Calculated properties

When Y7IrV8O32 [I-4] is calculated with r2SCANh, the theoretical density is 5.17 g/cm^3 and the decomposition energy (negative if stable) is 98 meV per atom.
We ran DD-r2SCANH with spin-orbit coupling on AgCuGa₂Se₄ [I4̄, no. 82] and found that its calculated E_gap is 1.2 eV.
We ran r2SCAN meta-GGA on Ta in dilute solid solution in Hf₂Zr₂N₃ [C2/m, no. 12] and found that its Ta solution enthalpy is 0.86 eV, its enthalpy of solution of Ta at saturation is 0.86 eV and its relaxation volume of the Ta solute is -3.1 Å3.
We ran r2SCAN meta-GGA on the (113) surface of ScAgAl₅ [P4/mmm, no. 123] and found that its E_surf is 1.1 J/m^2.